Simulation summary

Task: estimate the PBEsol on HSE06 geometries result for arsenic at the hafnium position in baddeleyite-type hafnium oxide (charge 0, spin 1/2, about C1 symmetry, nucleus: O with 3 Hf at 2.09 to 2.20 Å and 1 As at 2.40 Å, 2.4 Å from the atom with the most spin) (remark: this charge is never the stable one).
Answer: a_iso(¹⁷O) -20.5 MHz, anisotropic part b of the ¹⁷O hyperfine interaction (A∥ = a_iso + 2b) -9.11 MHz, oxygen-17 quadrupole coupling constant (QCC) -1.95 MHz and atomic spin population (Voronoi partitioning) 0.064 electrons

Q: What does PBEsol on HSE06 geometries give for the boron–tin complex (B_Si–Sn_Si) in alpha-quartz silica in P3221, No. 154 (charge 0, spin 1/2, about C1 symmetry, nucleus: O with 2 Si at 1.60 to 1.61 Å, 4.34 Å from the atom with the most spin)?
A: The a_iso(¹⁷O) is -0.31 MHz, the anisotropic part b of the ¹⁷O hyperfine interaction (A∥ = a_iso + 2b) is -5.18 MHz, the oxygen-17 quadrupole coupling constant (QCC) is -5.26 MHz and the atomic spin population (Voronoi partitioning) is 0.030 electrons.

Q: What does PBEsol on HSE06 geometries give for a vacancy of O next to interstitial H in α-Al2O3 in R-3c (charge 0, spin 1/2, about C1 symmetry, nucleus: O with 4 Al at 1.80 to 2.02 Å, 2.02 Å from the atom with the most spin) (remark: this charge is never the stable one)?
A: The a_iso(¹⁷O) is -130 MHz, the anisotropic part b of the ¹⁷O hyperfine interaction (A∥ = a_iso + 2b) is -10.2 MHz, the oxygen-17 quadrupole coupling constant (QCC) is 1.97 MHz and the atomic spin population (Voronoi partitioning) is 0.081 electrons.